Simulation summary

Ac2MgSnS6 (space group P2_1/c, No. 14) by r2SCAN => atomic volume 24 Å3/atom
MgHfZr6 (space group P4/mmm, No. 123) by r2SCAN => unscreened Drude plasma energy 3.34 eV, lowest of the three principal unscreened plasma energies 2.72 eV, first (lowest) plasmon energy 7.74 eV, −ε1/ε2 at 633 nm 0.39, opaque-surface solar absorptance α_sol 36 %, visible light transmittance of a 10 nm film 23 %